Computed values

| Crystal | Case | Method | Remark | Change in electrostatic potential from the bottom vacuum to the top vacuum [mV] |
|---|---|---|---|---|
| ZrSSe (S-Zr-Se from the bottom) on SnS2 bilayer in AbC BcA stacking | stacking order: bottom → top, anions: uppercase, in-plane lattices: strained to match | HSE06-D3(BJ) on r2SCAN+rVV10 geometries | not checked against measurements | 4.2 |
| bilayer of GaSe-type Ga2SSe (Se-Ga-Ga-S from the bottom) on ZrS2 in AbC BccB stacking | stacking order: bottom → top, anions: uppercase, in-plane lattices: strained to match | HSE06-D3(BJ) on r2SCAN+rVV10 geometries | not checked against measurements | -192.8 |